Calculated properties

We ran DFT-r2SCAN on Cs5IO6 (C2/m) and found that its m_e* along [101] is 0.44 mₑ, its m_e* at 2° from [10−1] is 0.47 mₑ and its m_e*[010] is 0.54 mₑ.
When C7H3Br2N (C2/m) is calculated with r2SCAN+rVV10, the electron effective mass along c is 3.3 mₑ, the electron effective mass perpendicular to the bc plane is 26 mₑ and the m_e*[010] is 39 mₑ.